compound; system; theory; remark; result
AlF3/α-AlF3(01-12) with one AlF3 unit added; ligand transfer F* + Si(CH3)3(NMe2) → NMe2* + SiF(CH3)3, which hands NMe2 to the added Al atom (originally bonded to 5 F), in-plane supercell area: 1.92 nm2; HSE06-D3(BJ)//r2SCAN+rVV10; "not checked against measurements; the product has a lower form"; "reaction energy from the separated reactants to the separated products 0.88 eV; desorption energy (E_des) of the gas-phase product 1.64 eV"
Mn substituting for Al at the coincidence interface of NiAl(110) with N-terminated wurtzite AlN(000-1); one solute atom per 0.93 nm², matched at 8:11 surface cells, rotated by 12.4°, AlN strained by 3.7% and -2.7%; RPBE; "the same calculation in r2SCAN missed its lab check; an idealized interface, with no sites tried inside the AlN; the conductor would break within itself first"; change in Griffith work of interfacial separation per solute atom (Rice-Wang, negative if embrittling), solute on the NiAl fracture surface -0.07 eV
β-gallium(III) oxide; Hf–Mg complex (Hf_Ga–Mg_Ga), charge +1, spin 1/2, on the Ga site with 6 O at a mean 2.00 Å and the Ga site with 6 O at a mean 2.00 Å, about C1 symmetry, nucleus: Mg with 6 O at 1.98 to 2.12 Å, part of the defect, 2.12 Å from the atom with the most spin; PBEsol on HSE06 geometries; the sign means little, as η is near 1; magnesium-25 quadrupole coupling constant eQV_zz/h 4.61 MHz
amorphous InZnO_x (In/Zn = 1/5); "O atom (bonded to 1 In and 3 Zn; 3.14 Å from the defect) at an O vacancy holding two H (charge 0; as two H on metals; the missing O was bonded to 4 Zn; nearest metals Zn at 1.9 Å, Zn at 1.9 Å, Zn at 2.3 Å, Zn at 2.4 Å and Zn at 3.1 Å)"; r2SCAN; "not checked against measurements; a learned potential made the glass; with the core hole its sign may differ"; "O 1s binding energy shift in the initial-state approximation, relative to the O mean in the pristine film 0.13 eV; defect-induced initial-state shift in the O 1s binding energy of the same atom -0.08 eV"